DFT results

Crystal & Symmetry & System & Theory & Enthalpy of dissolution per Y atom [eV] & Heat of solution of yttrium at its solubility limit [eV] & ΔV per Y atom [Å^3] \\
\hline
ScTi$_{2}$N$_{3}$ & Immm & isolated Y solute atom & r²SCAN & -1.74 & 1.14 & 10.0 \\
η-Hf3N2 & R-3m & dilute Y solute & r²SCAN & -0.13 & 0.24 & 5.2 \\
MoPt$_{3}$Si$_{4}$ & Pnma & isolated Y solute atom & r²SCAN & 0.03 & 3.08 & 13.1 \\
Ti2CN & R-3m & dilute Y solute & r²SCAN & 0.25 & 2.28 & 10.3 \\
TaNbW & Fmm2 & isolated Y solute atom & r²SCAN & 2.23 & 2.23 & 9.7 \\